Calculated properties

We ran HSE on ordered Ba0.5Ca0.5AuBi in P-3m1 and found that its calculated band gap is 0.00 eV.
When ordered In0.75Al0.25As0.5Sb0.5 in Cmm2 is calculated with mBJ, the mean electron effective mass is 0.06 m_e.